Computed values

- baddeleyite-type hafnium dioxide, Lu–N complex (Lu_Hf–N_O): r2SCAN meta-GGA (remark: the host may rearrange around Lu_Hf–N_O(+3)) pair binding energy for Lu_Hf′ + N_O•••• → (Lu_Hf-N_O)••• (energy released on pairing) 1.19 eV